Calculated properties

Q: What does PET-OMat-S (machine-learned potential) give for Cu₃Pd₈ in C2/m?
A: The G_Hill is 46.29 GPa, the VRH Young's modulus is 126.5 GPa, the Poisson's ratio from the Hill-averaged bulk and shear moduli is 0.367, the aggregate compressional wave velocity V_P is 4.496 km s⁻¹, the aggregate shear-wave velocity V_S is 2.062 km s⁻¹ and the θ_D from elastic constants is 284.0 K.

Q: What does PBEsol give for Au substituting for Pd (site 1 of 4) in Pd13Al9 in P-3m1 (1 in 26)?
A: The ΔE_sub is 0.31 eV.

Q: What does r2SCAN give for a Bi dopant on a Ge site in Mg₈SiGe₃ in Pm3̄m (substituted fraction x = 1/6)?
A: The ΔE_sub is 0.75 eV.

Task: estimate the r2SCAN result for the (100) surface of Zr5NbC5 in C2/m (9.8 Å film).
Answer: mean NN distance 2.177 Å, distance between the top and bottom atomic planes of the slab 8.225 Å and separation of the closest pair of atoms 2.114 Å

Q: What does HSE12s give for MnTaGe in P6̄2m?
A: The density of electronic states g(E) within roughly 0.2 eV on either side of the Fermi level is 0.314 states/eV per atom, the spin polarization near E_F is 55.20 % and the maximum site-projected spin moment is 3.827 μB.

Task: estimate the PET-OMat-S (machine-learned potential) result for Mo₈TaTi₃(0 0 1) surface in Immm (4.8 Å slab).
Answer: E_surf 3.38 J/m^2

Task: estimate the SevenNet-0 (machine-learned potential) result for NaCoBa₂N in P4/mmm.
Answer: average volume per atom 26.3 Å^3/atom

Q: What does r2SCAN+D3(BJ) give for MoW₂ZrSe₈ in Pmm2?
A: The average volume per atom is 21.5 Å^3/atom.

Task: estimate the r2SCAN result for BiLa₆Se₅ in C2/m.
Answer: cell length a 7.592 Å, b-axis length 13.16 Å and lattice parameter c 7.612 Å

Task: estimate the r2SCAN+rVV10 result for a Sb dopant on a Mo site in molybdenum diphosphide (MoP₂) in Cmc2₁ (substituted fraction x = 1/12).
Answer: density of electronic states g(E) within roughly 0.4 eV on either side of the Fermi level 0.240 states/eV per atom

Q: What does r2SCAN give for a Sb dopant on a Ti site in antiferrodistortive strontium titanium trioxide (substituted fraction x = 1/8) (remark: doubtful: the moment doesn't fit the electron count, so bands are partly filled on this k-mesh)?
A: The total spin magnetic moment of the cell is 0.556 μB and the maximum site-projected spin moment is 0.115 μB.

Task: estimate the rev-vdW-DF2 result for a Ge dopant on a Sn site in kesterite SnZnCuAgSe₄ (substituted fraction x = 1/4) (remark: doubtful: it includes the strain energy of another functional's geometry).
Answer: ΔE_sub 0.37 eV